{"compound": "loss of one H atom from adsorbed SiHF to the Ir(111) surface, leaving SiF* and H*", "method": "harmonic transition-state theory on r2SCAN+rVV10//rev-vdW-DF2", "remark": "the same calculation in rev-vdW-DF2 missed its lab check on barriers; the saddle is mainly another motion than the bond's breaking", "log10 of the rate constant of the forward reaction in s⁻¹ at 200 °C": 12.2, "log10 of the rate constant of the forward reaction in s⁻¹ at 300 °C": 12.2, "log10 of the rate constant of the forward reaction in s⁻¹ at 400 °C": 12.3, "log10 of the reverse rate constant in s⁻¹ at 300 °C, per site at unit coverages": 3.3}